compound, symmetry, system, functional, remark, result
LaPb, I41/amd, -, LDA, -, mean density of states in a window of roughly ±0.2 eV centred on EF 0.715 states/eV per atom; ⟨vF⟩ 5.310 10⁵ m/s
NiMoSb₂, P6₃/mmc, -, WC, -, mean density of states in a window of roughly ±0.2 eV centred on EF 0.481 states/eV per atom
Pd₃AgCu₂Au₂, R3m, -, GGA-PBEsol, -, mean density of states in a window of roughly ±0.2 eV centred on EF 0.383 states/eV per atom
VPtSe₃Te, Cm, "+3% (100) biaxial strain, out-of-plane dimension fixed", rev-vdW-DF2, "doubtful: the average over energy may be far from the value at the Fermi level itself, and can even change the other way", mean density of states in a window of roughly ±0.2 eV centred on EF 0.436 states/eV per atom; spin polarization around the Fermi energy 48.21 %